Simulation summary

[r²SCAN+rVV10] pristine Ir(111), C atom (bonded to H and C, and to 2 Ir of the surface; one of 2 alike) of intact adsorbed C2H2, coverage 0.98 per nm²: bond distance R(C–H) = 1.09 Å, bond distance R(C–C) = 1.40 Å, shortest C(adsorbate)–Ir(surface) bond length = 2.02 Å, distance from C to the farthest surface Ir atom bonded to it = 2.18 Å, Δz above the uppermost heavy atom of the adsorbate-free surface = 1.7 Å
[PW6B95-D3(BJ)//ωB97X-D3(BJ)] the gas-phase addition MoO2Br2 + SiH2Cl2 → MoO(SiH2ClO)Br2Cl (remark: not checked against measurements): Δ‡H at 298 K (singlet PES, referenced to separated reactants) = 63.2 kJ mol⁻¹
[scalar-relativistic r²SCAN] chromium–rhenium neutral-atom pair in isolation, lowest electronic state found: energy of the HOMO with the atoms 0.3 Å apart = -5.15 eV, energy of the HOMO with the atoms 0.35 Å apart = -6.32 eV, energy of the HOMO with the atoms 0.4 Å apart = -4.83 eV, energy of the HOMO with the atoms 0.45 Å apart = -3.69 eV, energy of the HOMO with the atoms 0.5 Å apart = -3.49 eV, energy of the HOMO with the atoms 0.6 Å apart = -2.50 eV
[scalar-relativistic CCSD(T)] silver–platinum neutral-atom pair in isolation, lowest electronic state found, spin-unrestricted (remark: unlike r2SCAN's): net number of unpaired spins at a separation of 1.2 Å = 5
[r²SCAN-D4//ωB97X-D3(BJ)] gas-phase electron-impact dissociative ionization WH2F2 + e⁻ → F⁺ + WH2F + 2e⁻ (remark: not checked against measurements; a ground state's spin is unsure): thermochemical threshold Eth(0 K) = 23.41 eV
[scalar-relativistic PBE0] an isolated pair of neutral Ge and Ag atoms, lowest electronic state found, relative to the separate atoms (remark: not checked against measurements): pair interaction energy at an interatomic distance of 2.2 Å = -1.363 eV
[PBEsol ΔSCF on r²SCAN+rVV10 geometries] uncovered (111) face of CoSi2 with a terminal silicon–cobalt–silicon trilayer, surface Co atom (bonded to 7 Si, and to P of the adsorbate; 0.4 Å below the adsorbate-free surface's top heavy atom) beside intact adsorbed PH3, coverage 0.91 per nm² (remark: its lab check passed, but had no case like this): binding energy offset of the cobalt 2p3/2 photoemission peak from the substrate's own peak = 0.05 eV
[r2SCAN] MoP (space group P-6m2), free-standing 0.76 nm diameter [0001] nanowire, 10 atoms per repeat, as Mo5P5: fractional coordination loss 1 − ⟨Z⟩/Z_bulk of the ideal cut (neighbors within 2.94 Å) = 27 %, fraction of undercoordinated atoms in the ideal bulk-cut structure = 80 %
[ωB97M-V/C-PCM//B3LYP-D4] the aqueous cleavage of the Ge-Si bond of GeH2(OH)-SiH3 (a cluster model of SiGe) by water, 3 further explicit waters, in pure water, an alternative to the lowest path found, direct path with no adduct (remark: this method missed its lab check; ωB97M-V's barriers for Ge and SiGe are far above those from measured etch rates): ΔG‡(25 °C, largest rise from reactants or any earlier minimum) = 182.4 kJ mol⁻¹
[rev-vdW-DF2] 5-layer stack of MoS2 in AbA BaB CbC BcB CbC stacking, sites lettered from the bottom, anions in capitals (remark: not checked against measurements): VBM energy with the top-side vacuum level set to zero = -5.513 eV, CBM energy referenced to the top-surface vacuum level = -4.588 eV
[r2SCAN] B-doped wurtzite AlN with B on 16.7% of cation sites, (0001) film at -2% biaxial strain, one quasi-random Al40B8N48 cell, lowest unconstrained path found for polarization reversal in 48 formula units (remark: not checked against measurements): ΔEsw (switching barrier) = 82.7 meV per formula unit
[HSE06] wurtzite aluminum nitride, N_Al, in its lowest form at each charge (remark: not checked against measurements): change in defect formation energy at -1.5% volumetric strain under hydrostatic deformation, charge state 0 = -126 meV, change in defect formation energy at +1.5% volumetric strain under hydrostatic deformation, charge state 0 = 115 meV, formation energy at -2% (001) biaxial strain relative to the unstrained crystal, q = 0 = -169 meV, formation energy at +2% (001) biaxial strain relative to the unstrained crystal, q = 0 = 76 meV, formation energy at -1% strain under [100] uniaxial stress relative to the unstrained crystal, charge state 0, energetically most favourable orientation = -122 meV, formation energy at +1% strain under [100] uniaxial stress relative to the unstrained crystal, charge state 0, energetically most favourable orientation = -31 meV
[optB88-vdW//rev-vdW-DF2] elementary step I2* → 2 I* on IrAl(110) with mixed Al/Ir termination (remark: the same calculation in rev-vdW-DF2 missed its lab check; no saddle, as the path falls straight to the products; a reactant or product has no intact minimum): top of the proposed energy profile, with the gas-phase reactant as the zero of energy = -1.16 eV
[PBEsol] cerium-doped Pca2_1 ZrO2 (6.25% of cation sites) with the dopants filling neighbouring cation planes perpendicular to the polar c axis successively, stress-free, Zr30Ce2O64 cell, uniform polarization reversal with the polar and spacer layers swapping roles (remark: not checked against measurements): ΔEsw (switching barrier) = 28.3 meV per formula unit, energy difference between the reversed and initial states at fixed dopant positions = -0.7 meV per formula unit, half of the polarisation reversal 2P_s along the c-axis = 51.3 μC cm⁻²
[r2SCAN] hydroxylated monoclinic HfO2(-111), with 2.3 terminal OH and 2.3 bridging OH per nm², recoil ejection of OH from the surface, kick along the outward normal to the group OH as a whole, which has 1 O-Hf bond to the surface and whose O lies 0.57 Å below the highest atom, 1.31 nm² cell at 0 K (remark: on a coarse k-mesh that may miss the band edges): calculated slab Eg before the momentum kick = 4.91 eV
[ωB97M-V/SMD//B3LYP-D4] Si-N cleavage reaction in the SiN_x wet etch by aqueous H3PO4 (model cluster Si(OH)3-NH2), 2 further explicit waters, etchant at 1 mol/L, associative path (remark: this method missed its lab check; ωB97M-V's Si-N barriers are far below those from measured etch rates): ΔG‡(25 °C, largest rise from reactants or any earlier minimum) = 29.2 kJ mol⁻¹, lg(k/s⁻¹) per bond from Eyring theory at 25 °C and c(etchant) = 1 mol/L = 7.7